Computed values

wurtzite-phase AlN (0001) layer between two grounded O-terminated IrO₂ (100) contacts, 8 cation planes thick, rutile IrO2 strained to fit the film, single domain, at the interface that the polarization points toward by r2SCAN+rVV10 (remark: not checked against measurements; an electrode reconstructed; an interface reacted) => areal density of contacts from the film's Al to the electrode's O 13.2 per nm², shortest length of contacts from the film's Al to the electrode's O 1.78 Å, mean length of contacts from the film's Al to the electrode's O 1.93 Å, areal density of contacts from the film's N to the electrode's Ir 2.4 per nm², shortest length of contacts from the film's N to the electrode's Ir 1.89 Å, mean length of contacts from the film's N to the electrode's Ir 1.89 Å
a shorted capacitor of wurtzite AlN (0001) between VO2-ended SrVO3(001) electrodes, 8 cation planes thick, cubic perovskite SrVO3 strained to fit the film, abrupt single-domain model, at the interface that the polarization points toward by r2SCAN+rVV10 (remark: not checked against measurements; an electrode reconstructed) => areal density of contacts from the film's Al to the electrode's O 12.0 per nm², shortest length of contacts from the film's Al to the electrode's O 1.76 Å, mean length of contacts from the film's Al to the electrode's O 1.81 Å, areal density of contacts from the film's Al to the electrode's V 16.0 per nm², shortest length of contacts from the film's Al to the electrode's V 2.82 Å, mean length of contacts from the film's Al to the electrode's V 2.98 Å
a shorted capacitor of wurtzite Al0.67Sc0.33N (0001) between MoO2-ended SrMoO3(001) electrodes, 8 cation planes thick, ordered alloy with zigzag chains of the rarer cation, cubic perovskite SrMoO3 strained to fit the film, single domain, polarity named as it started, at the interface that the polarization points toward by r2SCAN+rVV10 (remark: not checked against measurements; the film didn't stay uniform, so its phase and any polarization are only the starting ones; an electrode reconstructed; an interface reacted) => areal density of contacts from the film's Al to the electrode's O 7.2 per nm², shortest length of contacts from the film's Al to the electrode's O 1.86 Å, mean length of contacts from the film's Al to the electrode's O 1.89 Å, areal density of contacts from the film's Sc to the electrode's O 4.8 per nm², shortest length of contacts from the film's Sc to the electrode's O 2.15 Å, mean length of contacts from the film's Sc to the electrode's O 2.25 Å
shorted capacitor of (0001)-oriented wurtzite-type AlN with (001)-oriented, SrO-terminated SrMoO₃ electrodes, 8 cation planes thick, cubic perovskite SrMoO3 strained to fit the film, single domain, at the interface that the polarization points toward by r2SCAN+rVV10 (remark: not checked against measurements; an electrode reconstructed; an interface reacted) => areal density of contacts from the film's Al to the electrode's O 6.7 per nm², shortest length of contacts from the film's Al to the electrode's O 1.77 Å, mean length of contacts from the film's Al to the electrode's O 1.78 Å, areal density of contacts from the film's Al to the electrode's Sr 20.0 per nm², shortest length of contacts from the film's Al to the electrode's Sr 3.00 Å, mean length of contacts from the film's Al to the electrode's Sr 3.35 Å